Simulation summary

bare amorphous InGaZnO4, Cl atom (in BCl2; bonded to B, and to Zn of the surface) of reacted BCl3 (split into BCl2 (on O and Zn) and Cl (on Ga)), coverage 0.86 per nm²; r2SCAN+rVV10 (remark: one small patch, and a learned potential made the glass; other products may be lower); bond distance R(Cl–B): 1.90 Å; bond length between adsorbate Cl and surface Zn: 2.52 Å; Δz above the uppermost heavy atom of the adsorbate-free surface: 0.5 Å
the gas-phase reaction MoF4 + H2 → MoHF3 + HF; transition-state theory on ωB97M(2)//PBE0-D3(BJ) (remark: not checked against measurements; oxidative addition wasn't searched); log10 k$_{eff}$ (s⁻¹) per molecule at 100 Pa co-reactant pressure and 200 °C: -9.6; log10 k$_{eff}$ (s⁻¹) per molecule at 100 Pa co-reactant pressure and 300 °C: -7.1; log10 k$_{eff}$ (s⁻¹) per molecule at 100 Pa co-reactant pressure and 400 °C: -5.4
Mo(110) with a single adatom, reaction Mo(acac)3* → Mo(acac)3(g) at the added Mo atom (originally bonded to 4 Mo), 1.75 nm² cell; RPBE//r2SCAN+rVV10 (remark: not checked against measurements; a state may be metastable); etch product desorption energy: 2.25 eV
gallium(III) nitride (GaN) (space group P6$_{3}$mc, no. 186), deformation-type intrinsic stacking fault (I2) on (0001); LDA on r2SCAN geometries (remark: the same calculation in r2SCAN missed its lab check); fault energy per unit area: 40.3 mJ/m²
Al(NMe2)3 adsorbed on fluorinated α-Al2O3(0001), with 15.3 bridging F per nm², coverage 0.73 per nm², intact; ωB97M-V//r2SCAN+rVV10 (remark: not checked against measurements; counts from the monomer, though the vapour can be largely dimers); adsorption energy, defined as E(adsorbate/surface) − E(surface) − E(free adsorbate): -0.69 eV
a-HfO$_{2}$ slab with 6.7 surface OH per nm², reaction O-H* + Hf(OtBu)4 → O-Hf(OtBu)3* + tBuOH (Hf(OtBu)4 = tetrakis(tert-butoxo)hafnium) at a full inhibitor layer of bis(dimethylamino)dimethylsilane (bound by SiMe2(NMe2)2 + H* → SiC4H12N* + C2H7N; 1.7 per nm²), 1.19 nm² cell, gas at 10 Pa; transition-state theory on optB88-vdW//r2SCAN+rVV10 (remark: not checked against measurements; a higher saddle may lie on the way; a surface atom is drawn up, over an unknown barrier; an unconfirmed saddle; crowded by its periodic images; one patch of a glass that a learned potential made; with estimated vibrations); log10(r$_{net}$ / s⁻¹) per site at 150 °C, competing reactions neglected: -6.7; log10(r$_{net}$ / s⁻¹) per site at 250 °C, competing reactions neglected: -5.7; log10(r$_{net}$ / s⁻¹) per site at 350 °C, competing reactions neglected: -5.5
H-terminated Si(001)-(2×1) except at the reaction site, reaction Ga(CH3)3(g) → Ga(CH3)2* + CH3* (dissociative adsorption) at neighbouring atoms of two dimers in one row (bare Ge and bare Ge), 2.36 nm² cell; r2SCAN+rVV10; Ga–Ge distance for the bond formed in the reaction, in the product: 2.43 Å; C–Ge distance for the bond formed in the reaction, in the product: 1.97 Å
a-TiO$_{2}$ slab with 4.1 surface OH per nm², reaction O-H* + Ru(EtCp)2 → O-Ru(EtCp)* + EtCpH (Ru(EtCp)2 = bis(ethylcyclopentadienyl)ruthenium) at a full inhibitor layer of acetylacetone (enol) (bound by Hacac + OH* → C5H7O2* + H2O; 2.0 per nm²), less one molecule per cell,, 1.46 nm² cell, gas at 10 Pa; transition-state theory on r2SCAN+rVV10 (remark: not checked against measurements; one patch of a glass that a learned potential made; with estimated vibrations); decadic logarithm of the rate constant for release of the gaseous product from the surface in s⁻¹ at 250 °C: 9.6; log10 of the reaction probability per surface collision at 250 °C: -20.5
Ge(111)-H surface, reaction Ge2H6(g) + H* → GeH3* + GeH4(g) (exchange with a surface group; the molecule's Ge atom gives one of its own H atoms to the leaving group, and takes the surface's) at a surface Ge atom, 1.25 nm² cell; rev-vdW-DF2//r2SCAN+rVV10 (remark: not checked against measurements); adsorption energy before reaction (negative if bound): -0.21 eV; reaction energy from separated reactants to separated products: -0.30 eV; E$_{rxn}$ with the gaseous product still adsorbed, relative to the separated reactants: -0.43 eV; ΔE$_{des}$ of the gaseous product: 0.12 eV
bare TiN(100) slab, reaction [C4H9O3P]H* + MoO2Cl2 → [C4H9O3P]MoO2Cl* + HCl at a full inhibitor layer of butylphosphonic acid (bound by BuPO3H2 → PC4H10O3* + ½ H2; 5.6 per nm²), less one molecule per cell,, 1.78 nm² cell, gas at 10 Pa; transition-state theory on optB88-vdW//r2SCAN+rVV10 (remark: not checked against measurements; from a constrained structure, not a true saddle; the adsorbed precursor is ionized, so this holds only at about one per cell; the top may be a constrained point on the way into the layer; with estimated vibrations); Arrhenius activation energy for reaction from the adsorbed state (400 °C): 0.73 eV; log10 k$_{fwd}$ (k$_{fwd}$ in s⁻¹, adsorbed reactant) at 400 °C: 5.5
boron–lanthanum neutral-atom pair in isolation, lowest electronic state found, spin-unrestricted; scalar-relativistic ωB97M-V (remark: unlike r2SCAN's); net number of unpaired spins at a separation of 0.15 Å: 0.00; net number of unpaired spins at a separation of 2 Å: 0.00
polar orthorhombic ZrO$_{2}$ (space group Pca2_1) with 12.5% of the cations replaced by La and 6.25% of the anions replaced by F, stress-free, one quasi-random Zr28La4O60F4 cell, single domain, axis 1 the long one and 3 along the polarization as counted from fluorite; GGA-PBEsol (remark: not checked against measurements); piezoelectric strain constant d$_{33}$: -1.9 pm/V; piezoelectric strain constant d$_{31}$: -3.4 pm/V; piezoelectric strain constant d$_{32}$: -2.0 pm/V; piezoelectric strain constant d$_{15}$: -3.1 pm/V; piezoelectric strain constant d$_{24}$: 9.1 pm/V; effective piezoelectric coefficient d33,f of a clamped film along c: -3.79 pm/V
gas-phase dissociative ionization e⁻ + FeCp(OH) → FeCp⁺ + OH + 2 e⁻; PBE0-D3(BJ)//ωB97X-D3(BJ) (remark: not checked against measurements); thermodynamic threshold (T = 0 K): 10.99 eV
Co(Me-amd) adsorbed on Co(0001), Me-amd: N,N'-dimethylacetamidinate; optB88-vdW//rev-vdW-DF2 (remark: the same calculation in rev-vdW-DF2 missed its lab check); ΔE$_{f}$ [Co(s), CH$_{4}$(g), NH$_{3}$(g), H$_{2}$(g) reference]: 3.98 eV
molybdenum disilicide (MoSi$_{2}$) (space group I4/mmm, no. 139), migration of the Cu interstitial; optB86b-vdW on r2SCAN geometries (remark: not checked against measurements; may not be converged with the cell's size); transition-state solution energy of Cu, highest saddle, vs. elemental bulk Cu: 6.14 eV
amorphous In-Ga-Zn oxide (In:Ga:Zn = 1:3:6), Ga atom (neighbours O at 1.83, 1.85 and 1.86 Å; nearest metal Zn at 2.88 Å; 1.85 Å from the defect) with the most spin in its sphere at an O vacancy (charge +1; the missing O was bonded to 1 In, 1 Ga and 2 Zn; nearest metals Ga at 1.9 Å, Zn at 2.0 Å, Zn at 2.3 Å, In at 2.8 Å and Ga at 3.5 Å); r²SCAN (remark: not checked against measurements; a learned potential made the glass; this method's Ga and In couplings were 30 to 70% too small in two measured radicals; the isotropic part lacks core polarization; this form is never the stable one in HSE06); isotropic ⁶⁹Ga hyperfine interaction A$_{iso}$: 991 MHz; ⁶⁹Ga hyperfine tensor eigenvalue closest to zero: 936 MHz; intermediate-magnitude ⁶⁹Ga A-tensor principal component: 940 MHz; principal ⁶⁹Ga hyperfine coupling constant of largest magnitude: 1097 MHz
ordered Hf$_{0.5}$Zr$_{0.5}$O$_{2}$ (space group P2$_{1}$, no. 4), Si$_{\mathrm{Hf}}$, an ordered alloy; DD-RSH-CAM (remark: this charge state isn't settled); Si–O nearest-neighbour bond length for charge +4: 1.67 Å; Si dopant offset from the lattice site at q = +4: 0.77 Å; Si–O nearest-neighbour bond length for charge +2: 1.66 Å; Si dopant offset from the lattice site at q = +2: 0.57 Å; Si–O nearest-neighbour bond length for charge 0: 1.73 Å; Si dopant offset from the lattice site at q = 0: 0.27 Å
a-InGaZnO (In:Ga:Zn = 2:1:3) with one O atom replaced by N, mean over sites; r²SCAN (remark: a learned potential made the glass; not checked against measurements, and a related check on crystals missed; the sites that gave a value needn't be typical); reaction energy for filling the oxygen vacancy with ½N$_{2}$ (charge state 0 → -1, Fermi level at the CBM, negative if favorable): 0.85 eV; reaction energy for filling the oxygen vacancy with ½N$_{2}$ (charge state +2 → -1, Fermi level at the CBM, negative if favorable): 1.48 eV
the reaction Ru(Me-amd)2(CO)* → Ru(Me-amd)(CO)* + Me-amd* on Ru(10-11), Me-amd: N,N'-dimethylacetamidinate; optB88-vdW//rev-vdW-DF2 (remark: the same calculation in rev-vdW-DF2 missed its lab check); reaction barrier measured from the adsorbed reactant: 0.55 eV
amorphous In-Ga oxide (In:Ga = 1:1), O atom (bonded to 1 In and 2 Ga at 1.83 to 2.13 Å), defect-free, quenched sample 1; r2SCAN with semicore states (remark: such values missed their lab check; a learned potential made the glass); ¹⁷O C_Q: 4.39 MHz
Li-doped m-ZrO$_{2}$ (P21/c), 6.25 cat% Li, with 4.69% compensating O vacancies, stress-free, one quasi-random Zr30Li2O61 cell; r2SCAN+rVV10 (remark: not checked against measurements); one third of the trace of the optical dielectric tensor: 4.68
NiSi(111) slab with one In atom substituted at the Si site 0.3 Å below its Ni/Si-terminated surface, axes b < a < c; RPBE on rescaled rev-vdW-DF2 geometries (remark: the same calculation in rev-vdW-DF2 missed its lab check on pure metals); ΔE$_{sub}$ (In from InH$_{3}$(g) − 3/2 H$_{2}$(g), Si to Si(s)): -1.70 eV; E$_{segr}$ from a like site at 4.9 Å depth to this site (negative if exothermic): -1.32 eV
amorphous SiN:H network in which H makes up 20% of the atoms (Si$_{44}$N$_{62}$H$_{26}$ cell), reaction Si-N + HF → Si-F + H-N of one molecule with one Si-N bond, at one 1.76 Å bond picked as typical, with the attacked Si bonded to 4 N, and the leaving N to 3 Si at angles of 120° and 122° to the bond, with the molecule beside it, before it reacts; r2SCAN+rVV10 (remark: the glass is a bond-switching model); r(Si_attacked–N_leaving): 1.76 Å; Si–F_mol distance at the attacked Si: 4.78 Å; d(F_molecule–H_transferred): 1.01 Å; r(leaving N···transferred H): 2.99 Å
polar orthorhombic Hf$_{0.5}$Zr$_{0.5}$O$_{2}$ (space group Pca2_1) with 6.25% of the cations replaced by Ta and 3.12% of the anions replaced by N, stress-free, one quasi-random Hf15Zr15Ta2O62N2 cell; r2SCAN+rVV10; mean static dielectric constant at fixed strain: 23.6; ε$_{aa}$(0) at fixed strain, a being the long axis: 20.6; clamped static relative permittivity along b: 25.4; static dielectric constant along the polar c axis at fixed strain: 24.7
Zr substituting for Ni at the Σ9 (221)[1-10] symmetric tilt grain boundary in CsCl-type NiAl, substituting on the most open Ni site, one solute atom per 0.74 nm²; r²SCAN (remark: not checked against measurements; the solute has traded sites with a host atom; the solute relaxes over 1 Å off that site); energy change on moving the solute from a substitutional site in bulk NiAl to the segregation site: -1.97 eV
amorphous In-Ga-Zn-O (In:Ga:Zn = 1:3:2), Ga atom (neighbours O at 1.83, 1.84, 1.90 and 1.91 Å; nearest metal Zn at 2.97 Å; 2.79 Å from the defect) at interstitial H (charge 0; as H on metal; nearest metals Zn at 1.8 Å, Ga at 1.9 Å, Ga at 2.8 Å, Ga at 2.8 Å and Zn at 3.1 Å); LAK on r2SCAN geometries (remark: a learned potential made the glass; the isotropic part lacks core polarization; this form is never the stable one in HSE06); isotropic ⁶⁹Ga hyperfine interaction A$_{iso}$: -53.2 MHz; ⁶⁹Ga hyperfine tensor eigenvalue closest to zero: -51.0 MHz; intermediate-magnitude ⁶⁹Ga A-tensor principal component: -53.1 MHz; principal ⁶⁹Ga hyperfine coupling constant of largest magnitude: -55.4 MHz
P-site-doped InP (F-43m) with 6.1×10²⁰ Se atoms per cm³ (3.12% of that sublattice), periodic array of neutral dopants, at the undoped r2SCAN+rVV10 lattice; r²SCAN (remark: the same calculation in HSE06 missed its lab check); spin–orbit coupling (SOC) correction to the optical mass for rigid-band filling of the pure host to the same electron density: 1 %
H_i defect in amorphous In-Ga-Zn oxide, cation ratio In:Ga:Zn = 1:1:4, 156-atom sample no. 2; HSE06 + transition-state theory with r2SCAN prefactors (remark: a learned potential made the glass; the activation energy is too high, to judge by measurements); defect diffusivity at 100 °C in charge state +1, as log10(D in cm²/s): -18.2; defect diffusivity at 200 °C in charge state +1, as log10(D in cm²/s): -14.4; defect diffusivity at 300 °C in charge state +1, as log10(D in cm²/s): -12.1; defect diffusivity at 400 °C in charge state +1, as log10(D in cm²/s): -10.5
gas-phase reaction Ru(EtCp)(dmpd) + HF → Ru(EtCp)F + Hdmpd, dmpd: 2,4-dimethylpentadienyl; PBE0-D3(BJ) (remark: not checked against measurements); enthalpy change of the reaction at 298 K: 170.3 kJ/mol; reaction entropy change at 298 K, 1 bar: 93 J/(mol K)
amorphous Si$_{3}$N$_{4}$, surface groups: 4.3 NH$_{2}$/nm² + 4.3 NH/nm², reaction nPrCOOH → C4H7O2* + H* (by O-H scission, opening one of the surface's Si-N bonds; nPrCOOH = butanoic acid), 1.16 nm² cell, gas at 10 Pa; transition-state theory on r2SCAN+rVV10 (remark: this method missed its lab check on sticking probabilities; its edge-sharing tetrahedra may be unusually reactive; one patch of a glass that a learned potential made; the product can fall back, so it assumes a further step that takes 1 s; the slab has a lower form; with estimated vibrations); log10(r$_{net}$ / s⁻¹) per site at 150 °C, competing reactions neglected: -0.6; log10(r$_{net}$ / s⁻¹) per site at 250 °C, competing reactions neglected: -3.1; log10(r$_{net}$ / s⁻¹) per site at 350 °C, competing reactions neglected: -4.9; log10(r$_{net}$ / s⁻¹) per site at 450 °C, competing reactions neglected: -6.1
bilayer of WSSe (Se-W-S from the bottom) on MoSSe (Se-Mo-S from the bottom) in AbA CbC stacking, sites lettered from the bottom, anions in capitals, strained to a common lattice; optB86b-vdW (remark: not checked against measurements); valence band edge referenced to the upper vacuum level: -5.940 eV; energy of the conduction band bottom with the top-side vacuum level set to zero: -5.136 eV
single Cd atom on free-standing graphene with a C monovacancy whose 3 edge atoms are substituted by N; r2SCAN+rVV10 (remark: not checked against measurements); E$_{b}$ for penetration through the sheet, from the landing site: 4.81 eV